{"formula": "am-In₂O₃", "case": "O atom (of a hydroxyl; neighbours In at 2.15 Å (which has 5 O), In at 2.22 Å (5 O), In at 2.44 Å (6 O); H at 0.967 Å; 0.97 Å from the defect) at interstitial H (charge -1; as a hydroxyl; nearest metals In at 2.5 Å, In at 2.5 Å, In at 2.6 Å, In at 2.8 Å and In at 2.8 Å)", "xc": "LAK on r2SCAN geometries", "remark": "such values missed their lab check; a learned potential made the glass; it may ionize in a larger cell; metals trap two of the electrons, and in HSE06 such forms are almost never as stable as charge +1; includes a lasting rearrangement of the glass", "¹⁷O NMR quadrupolar coupling parameter C_Q [MHz]": -6.80, "EFG asymmetry parameter η": 0.15}
{"formula": "a free-standing (100) film of 6 cation layers cut from polar orthorhombic (Pca21) HfO2", "case": "polar axis c, 1×2 cell, bare, doped with 2 La for Hf and 1 O vacancy per 51 Å² cell, dopants in the outermost cation layer", "xc": "PBEsol on r2SCAN+rVV10 geometries", "remark": "not checked against measurements; the doped film is only metastable", "La solution energy with hexagonal La₂O₃ as reactant and monoclinic HfO₂ as product [eV per La]": -0.530, "vacuum-level step change ΔΔE_vac (doped minus undoped, dopant side minus opposite side) [eV]": -2.02}
{"formula": "reaction SiN(CH3)2* → N(CH3)2* + Si* on Si-terminated ZrSi2(021) (axes c < a < b)", "xc": "rev-vdW-DF2", "remark": "this method missed its lab check", "reaction barrier measured from the adsorbed reactant [eV]": 0.91}
{"formula": "*BH₂Cl → *BHCl + *H over Mo(321)", "xc": "harmonic transition-state theory on rev-vdW-DF2", "remark": "this method missed its lab check on barriers; further bonds break past the saddle", "base-10 logarithm of the forward reaction rate constant in s⁻¹ at 200 °C": 12.3, "base-10 logarithm of the forward reaction rate constant in s⁻¹ at 300 °C": 12.5, "base-10 logarithm of the forward reaction rate constant in s⁻¹ at 400 °C": 12.7, "log10 of the reverse rate constant in s⁻¹ at 300 °C, per site at unit coverages": 8.4, "log10 of the reactive sticking probability at 300 °C": 0.0}
{"formula": "molybdenite (molybdenum disulfide)", "sg": "P6₃/mmc, #194", "case": "Er-for-Mo substitution (ErMo)", "xc": "r2SCAN+rVV10", "remark": "this charge state isn't settled", "QTAIM charge of the Er atom with the defect in the -1 charge state [e]": 1.65}
{"formula": "COOH* dissociation into CO* and OH* on Ru(10-15)", "xc": "rev-vdW-DF2", "remark": "this method missed its lab check", "reaction barrier measured from the adsorbed reactant [eV]": 0.39}
{"formula": "oxygen-deficient monoclinic ZrO₂ (P21/c) with Y at a cation fraction of 12.5%, compensating vacancies at 3.12% of the oxygen positions and plane-by-plane dopant filling of contiguous cation planes normal to the polar cell's b axis", "case": "no applied stress or strain, modeled with a Zr₂₈Y₄O₆₂ cell", "xc": "r2SCAN+rVV10", "shortest edge length of the pseudo-cubic unit cell [Å]": 5.177, "intermediate pseudocubic lattice parameter [Å]": 5.247, "largest pseudocubic lattice parameter [Å]": 5.306}
{"formula": "aqueous cleavage of the Si-F bond of Si(OSiH3)3-F (a cluster model of fluorinated SiO2) by water", "case": "3 additional explicit water molecules, pure water, associative mechanism", "xc": "ωB97M-V/C-PCM//B3LYP-D4", "remark": "this method missed its lab check", "ΔG‡ at 25 °C (maximum rise in G from the reactants or any prior minimum) [kJ/mol]": 85.1, "log10 of the pseudo-first-order Eyring rate constant per bond in s⁻¹ at 25 °C in pure water": -2.1}
{"formula": "amorphous In-Ga-Zn oxide (In:Ga:Zn = 3:2:1)", "case": "Ga atom (bonded to 5 O; to 4 O without the defect; 3.54 Å from the defect) at an O vacancy (charge +2; the missing O was bonded to 2 In and 2 Ga; nearest metals In at 2.2 Å, Ga at 2.2 Å, Ga at 2.3 Å, In at 2.4 Å and In at 3.0 Å)", "xc": "HSE06 on r2SCAN geometries", "remark": "such values missed their lab check; a learned potential made the glass; includes a lasting rearrangement of the glass", "quadrupole interaction constant C_Q of the ⁷¹Ga nucleus [MHz]": -21.6}
{"formula": "gaseous Co(tmeda)", "case": "name: (tetramethylethylenediamine)cobalt", "xc": "PBE0-D3(BJ)//ωB97X-D3(BJ)", "remark": "not checked against measurements; a ground state's spin is unsure; not a one-electron transition, so may not be a spectrum's first strong band", "first vertical ionization energy [eV]": 4.58}
{"formula": "rhombohedral Bi2Te3", "sg": "R-3m", "case": "interstitial B, with the pure elements as reservoirs", "xc": "HSE06 hybrid DFT", "remark": "a lower state may be missing; not checked against measurements", "formation energy (EF = Eg/2) [eV]": 2.20, "favoured charge state with the Fermi energy at the middle of the band gap [e]": 3, "defect formation energy at the valence band maximum (q = +3) [eV]": 0.95, "defect formation energy at the valence band maximum (q = +1) [eV]": 1.87}
{"formula": "O vacancy with added F near the amorphous SiO₂/amorphous InGaZnO₄ interface", "case": "in the amorphous InGaZnO₄, 3.1 Å away from interface 2", "xc": "HSE06 hybrid DFT", "remark": "one site in one model; a lower structure may be missing; not checked against measurements", "F binding energy with EF at the valence band edge of a-InGaZnO₄ (free-atom reference, positive = bound) [eV]": 3.04, "detachment energy of fluorine as a free atom when the Fermi level lies at midgap of amorphous InGaZnO₄ [eV]": 4.35}